{"compound": "MgYCuP2", "space_group": "Cm", "method": "MS-PBEl", "computed energy band gap [eV]": 0.32}
{"compound": "IrPS", "space_group": "P2_13", "method": "HSE06", "computed energy band gap [eV]": 2.67}
{"compound": "Mg2BeS3", "space_group": "Cc", "system": "+4.5% shear strain between [010] and [001]", "method": "PBEsol0", "computed energy band gap [eV]": 4.88}
{"compound": "Hg4CdSe2Te3", "space_group": "Imm2", "method": "N12-SX", "computed energy band gap [eV]": 0.00}
{"compound": "rammelsbergite (NiAs2)", "method": "HSE06", "computed energy band gap [eV]": 0.00, "expt.": "band gap = 0.05 eV (β, rammelsbergite, marcasite type, ceramic, approximate thermal gap from 400-500 K data, sintered sample, resistivity versus temperature)"}
{"compound": "NaBaAgSnS4", "space_group": "I-4", "system": "at 1 GPa", "method": "r2SCAN+D3(BJ)", "computed energy band gap [eV]": 1.67}
{"compound": "Ag4OBrI", "space_group": "I4mm", "method": "HISS", "computed energy band gap [eV]": 1.58}
{"compound": "H2HgNCl", "space_group": "Pmma", "system": "-0.5% uniaxial strain along [010]", "method": "GW (G0W0 from HSE06)", "computed energy band gap [eV]": 5.11}